When Al3F11 [P2_1/c, no. 14] is calculated with PBE0, the net magnetic moment μ is 0.00 Bohr magnetons per atom.

When Hf5Pd3 [P6_3/mcm, no. 193] is calculated with DFT (r2SCAN), the net magnetic moment μ is 0.00 Bohr magnetons per atom.

We ran r²SCAN+rVV10 on In3SeS4 [Cm, no. 8] and found that its net magnetic moment μ is 0.00 Bohr magnetons per atom.

When Pd5AuGe [P4/mmm, no. 123] is calculated with DFT (r2SCAN), the net magnetic moment μ is 0.00 Bohr magnetons per atom.

We ran DFT (PBEsol) on LaNiZn [P-62m, no. 189] and found that its net magnetic moment μ is 0.00 Bohr magnetons per atom.

When V3Mn5Si16 [Fmmm, no. 69] is calculated with DFT (r2SCAN), the net magnetic moment μ is 0.08 Bohr magnetons per atom.

We ran DFT (r2SCAN) on LaFe2Ge2 [I4/mmm] and found that its net magnetic moment μ is 1.09 Bohr magnetons per atom.

When MoS2 [P-6m2] is calculated with r²SCAN+rVV10, the net magnetic moment μ is 0.00 Bohr magnetons per atom.

When Sc6As5Se [P-6m2, no. 187] is calculated with DFT (r2SCAN), the net magnetic moment μ is 0.00 Bohr magnetons per atom.

We ran r²SCAN+U on K2FeSi3O9 [P-1, no. 2] (remark: the magnetic order is undecided) and found that its net magnetic moment μ is 0.27 Bohr magnetons per atom.

When Ba4CaMgH12 [P-3m1] is calculated with PBE0, the net magnetic moment μ is 0.00 Bohr magnetons per atom.

When ThPtGe [F-43m] is calculated with DFT (r2SCAN), the net magnetic moment μ is 0.00 Bohr magnetons per atom.